Simulation summary

At the PBEsol level, In7Bi (P-6m2) shows a ΔHf of 0.0 eV per atom.

According to r2SCAN+D3(BJ), tetragonal AgBr4CuRb (P4/nmm) (remark: doubtful: it includes the strain energy of another functional's geometry) has a ΔHf of -0.9 eV per atom.